With PET-OMat-S (machine-learned potential), we obtain for TiNi5As (#123) (remark: without LO-TO splitting) an ω_max(Γ) of 291 cm⁻¹.
With MEAM (force field), we obtain for Pt5Ni7 (P2) (remark: without LO-TO splitting) an ω_max(Γ) of 259 cm⁻¹.
With GGA-PBEsol, we obtain for ordered KTa0.5Nb0.5O3 (#225) (remark: without LO-TO splitting) an ω_max(Γ) of 899 cm⁻¹.
With GGA-PBEsol, we obtain for Mn2AlGa (P4/mmm) (remark: without LO-TO splitting) an ω_max(Γ) of 338 cm⁻¹.